Simulation summary

Formula, Symmetry, Case, Method, Remark, Computed band gap [eV]
cubic ZrOsCoGa, "F-43m, cubic", on the lattice of ZrFeCoGa, HSE, doubtful, 0.62
orthorhombic Zr2IrAu, "Pmc21, orthorhombic", on the lattice of Zr2NiAu, HSE, -, 0.00